| Crystal | Symmetry | Case | Functional | Remark | E_surf [J m⁻²] |
|---|---|---|---|---|---|
| Au2Al | Pnma | (100) surface, 13.6 Å film | MACE-MPA-0 (machine-learned potential) | - | 0.9 |
| ordered Hf0.4Zr0.6C (100) surface | No. 12 | 19.0 Å thick film | SevenNet-0 (machine-learned potential) | - | 3.5 |
| Al2B3P4As | R3m | (11-20) surface, 6.9 Å film | MACE-MPA-0 (machine-learned potential) | - | 0.5 |
| ZrAg4 | I4/m | (110) surface, 18.5 Å film | MEAM (force field) | - | 1.1 |
| In2Al (001) surface | No. 15 | 6.7 Å thick film | DFT-r2SCAN | - | 0.5 |
| BaLa4 (101) surface | No. 139 | 7.3 Å thick film | DFT-HSE06 | doubtful: it includes the strain energy of another functional's geometry | 0.7 |
| TaWMo3 (010) surface | No. 8 | 4.5 Å thick film | EAM (force field) | - | 2.2 |
| Zr2FeIn (110) surface | No. 123 | 11.1 Å thick film | rMS-RPBEl | doubtful: it includes the strain energy of another functional's geometry | 1.4 |
| Sc2Ge (001) surface | No. 129 | 7.4 Å thick film | PET-MAD-S 1.6 (machine-learned potential) | - | 1.1 |
| Ta5W (101) surface | No. 123 | 12.4 Å thick film | WC | doubtful: it includes the strain energy of another functional's geometry | 3.3 |
| Ba2SrZn (110) surface | No. 99 | 11.4 Å thick film | DFT-PBEsol | - | 0.4 |
| CdZn2S2Se (10-10) surface | No. 186 | 3.4 Å thick film | vdW-DF3-opt2 | doubtful: it includes the strain energy of another functional's geometry | 0.4 |
| IrCo2Al (110) surface | No. 123 | 5.5 Å thick film | DFT-r2SCAN | - | 1.9 |
| RbAuBr4 (001) surface | No. 14 | 4.4 Å thick film | DFT-r2SCAN | - | 0.1 |
| half-Heusler ZrNiGe | F-43m | (110) surface, 4.1 Å film | vdW-DF | doubtful: it includes the strain energy of another functional's geometry | 1.9 |
| Ba2Ag (100) surface | No. 139 | 12.2 Å thick film | N12 | doubtful: it includes the strain energy of another functional's geometry | 0.5 |
| Ti4SiC2Sb (11-20) surface | No. 187 | 6.2 Å thick film | SevenNet-0 (machine-learned potential) | - | 1.6 |
| β-Pu2O3 (0001) surface | - | 11.7 Å thick film | vdW-DF2 | doubtful: it includes the strain energy of another functional's geometry | 0.6 |
| RhCu2Al3 (11-20) surface | No. 164 | 8.4 Å thick film | DFT-HSE06 | doubtful: it includes the strain energy of another functional's geometry | 1.4 |
| LaFeSi3 (100) surface | No. 107 | 4.1 Å thick film | r2SCAN+rVV10 | - | 1.3 |
| AgAuCuSn (11-20) surface | No. 156 | 8.4 Å thick film | DFT-PBEsol | - | 0.9 |
| BaLa2O2 (101) surface | No. 139 | 12.2 Å thick film | vdW-DF3-opt1 | doubtful: it includes the strain energy of another functional's geometry | 0.6 |
| YAgSe2 (001) surface | No. 113 | 12.8 Å thick film | DFT (LDA) | doubtful: it includes the strain energy of another functional's geometry | 0.5 |
| Sc3SiN (100) surface | No. 127 | 12.1 Å thick film | PET-OMAD-S (machine-learned potential) | - | 1.3 |
| IrPTe (100) surface | No. 31 | 9.6 Å thick film | TM | - | 1.6 |
| rhombohedral BaBiO3 | R-3 | (10-10) surface, 5.3 Å film | PET-MAD-S 1.6 (machine-learned potential) | - | 0.9 |
| RuSn | Pm-3m | (110) surface, 4.5 Å film | optB88-vdW | doubtful: it includes the strain energy of another functional's geometry | 1.1 |
| ordered Cd0.5Hg0.5Te (110) surface | No. 122 | 9.2 Å thick film | DFT-PBEsol | - | 0.2 |
| Ni3Ge2 (10-11) surface | No. 166 | 8.3 Å thick film | DFT-PBEsol | - | 1.6 |
| Nb5Cu (110) surface | No. 123 | 7.0 Å thick film | r2SCAN+SOC | doubtful: it includes the strain energy of another functional's geometry | 2.3 |
| RuPt8 | I4/mmm | (110) surface, 17.6 Å film | DFT-HSE06 | doubtful: it includes the strain energy of another functional's geometry | 1.9 |
| TiNb (101) surface | No. 129 | 11.6 Å thick film | DFT-PBEsol | - | 2.3 |